| compound | space group | case | method | remark | me* [m_0] | observed |
|---|---|---|---|---|---|---|
| rock-salt BaO | Fm-3m | - | revPBE+D3(BJ) | - | 0.51 | BaO (phase not stated): electron mass = 0.59 m_e (600 K, Hall mobility) |
| lithium zinc orthophosphate | I-4 | - | GLLB-SC | - | 0.59 | - |
| ordered Cd0.8Hg0.2S | R3m | - | PW91 | - | 0.09 | - |
| ordered Sc0.625Al0.125In0.25N | P2 | -2.25% biaxial strain in the (001) plane, other dimensions held | DFT-PBEsol | - | 0.44 | - |
| ordered BaZr0.5Ti0.5O3 | Pmm2 | +1.5% uniaxial strain along [001], other dimensions held | LAK | doubtful | 0.92 | - |
| arsenic(V) fluoride | P6_3/mmc | - | r²SCAN+D3(BJ) | - | 0.82 | - |
| Sc2Al3BN6 | P3m1 | on the lattice of Ga2Al3BN6 | DFT-PBE | - | 0.66 | - |
| quartz-type aluminum orthoarsenate | - | - | PBE+D3(BJ) | - | 0.53 | - |
| aluminum orthotantalate | C2/m | -0.75% uniaxial strain along [010] | DFT (r2SCAN) | doubtful | 1.27 | - |
| NaFeSn2O6 | C2/c | -1.6% biaxial strain in the (001) plane | DFT-PBEsol | not the ground state | 2.01 | - |
| PbSnMgS3 | I4mm | - | DFT-PBE | - | 0.28 | - |
| Cs3AuSe | P63/mmc | on the lattice of Cs3AuS | rSCAN | - | 0.58 | - |
| ordered Al1.5Ga0.5O3 | Cm | -1.5% biaxial strain in the (010) plane | DFT (r2SCAN) | - | 0.37 | - |
| Al3P2As | P3m1 | - | WC | - | 0.32 | - |
| PbSi4C5 | I-4m2 | - | GFN1-xTB (tight binding) | doubtful | 0.48 | - |
| La2YCu3O6 | C2/m | - | DFT-PBEsol | doubtful | 0.73 | - |
| SiC | P-6m2 | -1% uniaxial strain along [1-100] | rev-vdW-DF2 | - | 0.38 | unstrained SiC (α, wurtzite, P63mc): electron mass = 0.6 m_e |
| Li2SnO2 | P-3m1 | - | mBJ | - | 0.60 | - |
| Al3PAsSb | P3m1 | - | DFT-PBE | - | 0.34 | - |
| ordered Hg0.5Zn0.5S | P3m1 | - | mBJ | - | 0.20 | - |
| ordered W0.5Mo0.5S0.75Te1.25 | Pm | +1.5% uniaxial strain along [100] | DFT (LDA) | - | 0.65 | - |
| ordered Hf0.5Zr0.5Se2 | - | 2D form | DFT-PBEsol | doubtful | 0.28 | - |
| ordered Sn0.5Ge0.5O | Cmc2_1 | - | SCAN | - | 0.44 | - |
| GeSc4Te7 | P-3m1 | - | rVV10 | - | 0.69 | - |